Simulation summary

Crystal  Space group  Theory  Result
Sc₂Ni₃  Cmce, No. 64  OFR2  formation energy -0.46 eV/atom
CrI2  Cmc21  rVV10  K0 19 GPa